{"compound": "Ti4AgC3", "space_group": "P63/mmc", "method": "HSEsol", "density of states within about 0.4 eV of the Fermi level [states/eV per atom]": 0.320}
{"compound": "B2 CoAl", "space_group": "Pm-3m", "system": "Hf dopant on an Al site (HfAl), x_Hf = 12.5%", "method": "PBEsol", "density of states within about 0.4 eV of the Fermi level [states/eV per atom]": 0.554, "spin polarisation near the Fermi level [%]": 8.45, "largest spin moment on one atom [μB]": 0.128}
{"compound": "Rb2NaHgF6", "space_group": "I4/m", "method": "LDA", "remark": "doubtful: the average over energy may be far from the value at the Fermi level itself, and can even change the other way", "density of states within about 0.4 eV of the Fermi level [states/eV per atom]": 0.503}
{"compound": "Zr3Ti3GaSb2", "space_group": "P-62m", "method": "LDA", "density of states within about 0.4 eV of the Fermi level [states/eV per atom]": 0.639}
{"compound": "MgLu2Ge2", "space_group": "P4/mbm", "system": "Ga dopant on a Ge site (GaGe), sublattice concentration 1/12", "method": "PBEsol", "density of states within about 0.4 eV of the Fermi level [states/eV per atom]": 0.339}
{"compound": "MgCu2", "space_group": "P63/mmc", "system": "Ag substituting for Mg, 1 in 12", "method": "PBEsol", "density of states within about 0.4 eV of the Fermi level [states/eV per atom]": 0.369}
{"compound": "V2Cr3", "space_group": "I4/mmm", "system": "Sn dopant on a vanadium site (Sn_V), sublattice concentration 1/10", "method": "LDA", "density of states within about 0.4 eV of the Fermi level [states/eV per atom]": 0.905}
{"compound": "Au", "method": "PBEsol", "density of states within about 0.4 eV of the Fermi level [states/eV per atom]": 0.285}